DFT results

Task: estimate the HSE06 (partly with r2SCAN force constants) + T-matrix and Boltzmann transport result for the point defect $\mathrm{Ca_{C}}$ in cubic diamond (C) (q = -2, defect density 1×10²⁰ cm⁻³, without phonon-carrier scattering) (remark: the same calculation in r2SCAN missed its lab check on dopants that give free carriers; from a small supercell, whose images affect the defect strongly).
Answer: mean rate of pure mass-difference scattering of phonons by defects at 4 THz 0.25 ns⁻¹, mean rate of pure mass-difference scattering of phonons by defects at 6 THz 1.6 ns⁻¹, mean rate of pure mass-difference scattering of phonons by defects at 8 THz 7.5 ns⁻¹, mean rate of pure mass-difference scattering of phonons by defects at 12 THz 140 ns⁻¹, mean rate of pure mass-difference scattering of phonons by defects at 16 THz 130 ns⁻¹ and mean rate of pure mass-difference scattering of phonons by defects at 24 THz 69 ns⁻¹

Q: What does ωB97X-D3(BJ) give for the product complex of the gas-phase abstraction InF3 + SiH3 → InF2 + SiH3F (doublet)?
A: The ΔS with respect to the free reactants at 298 K and 1 bar is -128.3 J/(mol K), the Hirshfeld fragment charge (first reactant) is -0.24 e and the sum of atomic spin populations over the first reactant is 0.99.

Q: What does LAK on r2SCAN geometries give for an O atom (bonded to 2 In and 2 Zn; 3.98 Å from the defect) at interstitial H (charge -1; as H on metal; nearest metals In at 2.0 Å, In at 2.0 Å, Zn at 2.8 Å, In at 2.9 Å and In at 3.8 Å) in amorphous In-Zn oxide (In:Zn = 1:1) (remark: such values missed their lab check; a learned potential made the glass; usually not the lowest form at this charge)?
A: The ¹⁷O quadrupole coupling constant (C_Q) is 1.84 MHz.

Q: What does RPBE give for CoSi$_2$ (space group Fm$\bar{3}$m, No. 225) (CaF2 structure, [100] tensile test at a constant negative hydrostatic pressure of magnitude 2 GPa, other stresses relaxed, stress and strain zeroed at that pressure)?
A: The true axial stress σ$_t$ under 1% tensile strain is 1.05 GPa, the true axial stress σ$_t$ under 2.5% tensile strain is 2.50 GPa, the true axial stress σ$_t$ under 5% tensile strain is 4.70 GPa, the true axial stress σ$_t$ under 7.5% tensile strain is 6.75 GPa, the true axial stress σ$_t$ under 10% tensile strain is 8.62 GPa and the true axial stress σ$_t$ under 12.5% tensile strain is 10.4 GPa.

Q: What does harmonic transition-state theory on RPBE//rev-vdW-DF2 give for the reaction CNH2* → NH2* + C* on Si-terminated NbSi2(10-12) (remark: the surface itself rearranges)?
A: The log10(k$_1$/s⁻¹), forward step, T = 200 °C is 2.8, the log10(k$_1$/s⁻¹), forward step, T = 300 °C is 4.6 and the log10(k$_1$/s⁻¹), forward step, T = 400 °C is 5.9.

Q: What does r2SCAN with HSE06 band edges give for the point defect $\mathrm{H_{F}}$ in CaF$_2$ (space group Fm$\bar{3}$m, No. 225) (remark: a charge may not be stable; the host's gap may be too narrow; the carriers probably lie mostly on the host's atoms)?
A: The transition level (0/2-) above E$_v$ is 9.43 eV and the transition level (0/2-) below E$_c$ is 0.02 eV.

Q: What does DD-RSH-CAM give for the point defect $\mathrm{Si_{Se}}$ in gamma-InSe (Wyckoff 3a site, 3-fold coordinated by In, mean neighbour distance 2.65 Å)?
A: The acceptor level (0/-) above E$_v$ is 0.70 eV and the acceptor level (0/-) below E$_c$ is 0.74 eV.

Task: estimate the DFT (PBEsol) result for Cr on Si's site in β-Si3N4 (space group P63/m) (neutral, 2 unpaired electrons).
Answer: shortest Cr–N interatomic distance 1.79 Å, Cr–N stretching force constant for the nearest N atom 18.5 eV/Å², distance from Cr to each of its 2nd to 4th closest N neighbours 1.84 Å and Cr–N stretching force constant for the 2nd to 4th nearest N atoms 14.3 eV/Å²

Q: What does harmonic transition-state theory on RPBE//rev-vdW-DF2 give for the ligand dissociation step Ti(cyclo[CCHCHCHCHCH])(ad) → cyclo[CCHCHCHCHCH](ad) + Ti(ad) on the Al-terminated (110) facet of Al$_3$Ti (remark: the saddle has no imaginary mode on a rigid slab; the program warned about an electronic state)?
A: The log10(k$_1$/s⁻¹), forward step, T = 200 °C is -3.7, the log10(k$_1$/s⁻¹), forward step, T = 300 °C is -0.7, the log10(k$_1$/s⁻¹), forward step, T = 400 °C is 1.5 and the log10 of the backward rate constant in site⁻¹ s⁻¹ at 300 °C and unit coverages is 9.1.

Task: estimate the r2SCAN on r2SCAN+rVV10 geometries result for intact adsorbed HCOOH on Mo(110), with half a layer of O in threefold hollows (2×1) (coverage 0.89 per nm²) (remark: at best metastable, as a reacted form is lower).
Answer: surface work function in the presence of the adsorbate 4.45 eV

Task: estimate the LAK on r2SCAN geometries result for an In atom (neighbours O at 2.02, 2.05, 2.07 and 2.08 Å; H at 2.25 Å; nearest metal Zn at 2.88 Å; 2.25 Å from the defect) at interstitial H (charge 0; as H on metal; nearest metals In at 2.2 Å, Ga at 2.7 Å, Ga at 2.9 Å, Zn at 3.0 Å and Zn at 3.0 Å) in In-Ga-Zn oxide (amorphous, 1:3:2 metal atomic ratio) (remark: a learned potential made the glass; this form is never the stable one in HSE06).
Answer: s-orbital spin population in the atom's PAW sphere -0.013 electrons, p-projected spin density integrated over the atomic PAW sphere -0.010 electrons and d-orbital spin population in the atom's PAW sphere 0.014 electrons

Q: What does HSE06 on r2SCAN+rVV10 geometries give for a free-standing (100) film of 8 cation layers cut from tetragonal (P42/nmc) HfO2 (indexed on a 3.6 × 3.6 × 5.2 Å cell, bare) (remark: not checked against measurements)?
A: The total energy of the corresponding bulk phase relative to the bulk m-phase (P21/c) is 154.7 meV per cation.